Calculated properties

* clean Ru(0001), reaction [C2H5O]* + RuCp2 → C5H5* + [C2H5O]Ru(C5H5) (RuCp2 = bis(cyclopentadienyl)ruthenium) at a full inhibitor layer of ethanol (bound by EtOH → C2H5O* + ½ H2; 5.7 per nm²), in-plane cell area 1.57 nm²: r2SCAN+rVV10 (remark: not checked against measurements) reaction energy to the fully separated products, referenced to the separated reactants 1.63 eV